formula, space group, system, theory, remark, result
an extra Ag atom in hydrogenated amorphous silicon nitride (SiN:H) with 20% H, -, "charge +1, Fermi level at mid-gap, mean over cells' lowest sites", HSE06 on r2SCAN geometries, not checked against measurements; the glass is a bond-switching model; the glass settled further in some cells; the guest binds to a flaw of the glass in some cells, solution energy relative to a free Ag atom -0.93 eV
a-InZnO (In:Zn = 5:1), -, "In atom (bonded to 5 O; 3.01 Å from the defect) at interstitial H (charge +1; as a hydroxyl; nearest metals Zn at 2.5 Å, In at 2.6 Å, In at 2.6 Å, In at 3.0 Å and Zn at 3.2 Å)", HSE06 on r2SCAN geometries, "such values missed their lab check, which had only other elements; a learned potential made the glass", quadrupole coupling constant C_Q of ¹¹⁵In -84 MHz
Pt(CH3)(CO)2/Pt(111) adsorption system, -, -, rev-vdW-DF2, this method missed its lab check; a ligand is bound by another atom than usual, formation energy w.r.t. Pt(s) + CH4(g) + H2O(g) + H2(g) 3.09 eV
AlN, -, "Sn at the Al position, charge 0, spin 1/2, about Cs symmetry", DD-PBE0 on HSE06 geometries, this charge is never the stable one, summed spin population Σρ(Al) 0.14 electrons; summed spin population Σρ(N) 0.60 electrons; summed spin population Σρ(Sn) 0.26 electrons
gaseous As(tBu)Cl2, -, name: (tert-butyl)dichloroarsine, G0W0@ωB97X-D3(BJ)//ωB97X-D3(BJ), -, "EB of occupied level 13 (numbered from the HOMO, degenerate levels grouped) 17.9 eV; EB of occupied level 14 (numbered from the HOMO, degenerate levels grouped) 20.0 eV"
HfO2, No. 29, "La at the Hf position, net spin 1 μB at charge 0 and 0 μB at charge -1", DD-r2SCAN, the same atoms are lower as another defect, acceptor ionization energy (-/0) 1.16 eV; Ec − ε(-/0) 5.72 eV
ZnGaInO4, No. 10, "complex of N at the O position and N at the O position, Ga and Zn ordered in rows, charge +1, spin 1/2, on the O site with 2 Ga and 2 Zn at a mean 1.99 Å and the O site with 2 Ga and 2 Zn at a mean 1.99 Å, about C2h symmetry, nucleus: O with 2 Ga at 1.88 to 2.16 Å and 2 Zn at 1.97 to 1.99 Å, 3.32 Å from the atom with the most spin, mean of 4 alike", DD-PBE0 on HSE06 geometries, -, ¹⁷O hyperfine coupling (Axx + Ayy + Azz)/3 -2.82 MHz; anisotropic ¹⁷O hyperfine coupling constant b (A∥ = a + 2b) -1.52 MHz; ∫(ρ↑ − ρ↓) dV over the atom's Voronoi cell 0.008 electrons
α-cristobalite SiO2(101) with 4.9 single silanols per nm², -, "etch step (*O)3Si(OCH3) + HF(g) + H2O(g) → (*O)2SiF(OCH3) + *OH + H2O(g) (HF breaking the Si-O back bond, with H2O as the proton's relay), 1.63 nm² cell", RPBE//r2SCAN+rVV10, r2SCAN+rVV10 missed its lab check on barriers; the product is barely a minimum, "backward activation energy Ea,b (adsorbed products as reference) -0.03 eV"
beta-Si3N4, -, "complex of Hf at the Si position and C at the Si position, charge -1, spin 1/2, about Cs symmetry, nucleus: Si with 4 N at 1.69 to 1.73 Å, 2.68 Å from the atom with the most spin", DD-PBE0 on HSE06 geometries, the isotropic part lacks core polarization, isotropic ²⁹Si hyperfine parameter A_iso -95.0 MHz; b(²⁹Si) (A∥ = a + 2b) -5.76 MHz
amorphous In-Ga-Zn-O (In:Ga:Zn = 3:2:1), -, "Zn atom (bonded to 4 O; 3.20 Å from the defect) at interstitial H (charge -1; as H on metal; nearest metals In at 1.8 Å, In at 1.9 Å, In at 2.7 Å, In at 3.0 Å and Zn at 3.2 Å)", LAK on r2SCAN geometries, "such values missed their lab check; a learned potential made the glass; usually not the lowest form at this charge; the sign means little, as η is near 1", ⁶⁷Zn NMR quadrupolar coupling parameter C_Q 13.1 MHz
"initially bare W(110), then modified (added O: 14.2 per nm²)", -, "recoil ejection of O from the surface, kick along the outward normal to the O atom, which has 3 O-W bonds to the surface and is outermost, 0.85 nm² cell at 0 K", PBEsol on r2SCAN geometries, the same calculation in r2SCAN missed its lab check on differences between elements' cohesive energies, energy to remove a neutral O atom to infinity without relaxation 7.36 eV
gas-phase abstraction Sc(acac)3 + CH3 → Sc(CH3C(O)CHC(CH2)O)(acac)2 + CH4, -, acac: acetylacetonate, ωB97X-D3(BJ), -, "ΔSr(T = 298 K, P = 1 bar) 3.5 J/(mol K); ΔZPE_rxn 4.7 kJ/mol"